{"compound": "isolated slab with 12 metal-atom layers built from bulk P42/nmc Hf0.5Zr0.5O2 in the (001) orientation", "system": "indices based on a 3.6 × 3.6 × 5.2 Å unit cell, layered Hf/Zr ordering, bare surfaces", "method": "r²SCAN+rVV10", "remark": "not checked against measurements; the k-mesh can miss a band edge", "electron affinity (EA) based on the bulk conduction band edge, averaged over the top and bottom surfaces [eV]": 3.49}
{"compound": "a free-standing (111) film of 4 cation layers cut from polar orthorhombic (Pca21) ZrO2", "system": "polar axis c, with 1 × (OH⁻ added on the positive face and H⁺ added on the negative face) per 46 Å² cell", "method": "one-shot HSE06 on r²SCAN+rVV10 orbitals and geometries", "remark": "not checked against measurements; sensitive to the arrangement of H; the k-mesh can miss a band edge", "electron affinity from the bulk CBM at the positive polar surface [eV]": 2.01, "electron affinity E_vac − E_C (bulk E_C, surface with negative bound polarization charge) [eV]": 1.67}
{"compound": "a free-standing (111) film of 5 cation layers cut from polar orthorhombic (Pca21) HfO2", "system": "polar axis c, at +3% biaxial strain, bare", "method": "one-shot HSE06 on r²SCAN+rVV10 orbitals and geometries", "remark": "not checked against measurements; the k-mesh can miss a band edge", "electron affinity from the bulk CBM at the positive polar surface [eV]": 1.40, "electron affinity E_vac − E_C (bulk E_C, surface with negative bound polarization charge) [eV]": 2.21}